- C5H4Cl2Cu3N3 (P21/m): r2SCAN+rVV10 nearest-neighbour bond length d(C–H) 1.08 Å, nearest-neighbour bond length d(C–N) 1.18 Å, nearest-neighbour bond length d(Cu–N) 1.82 Å, nearest-neighbour bond length d(Cu–C) 1.91 Å, nearest-neighbour bond length d(Cu–Cl) 2.27 Å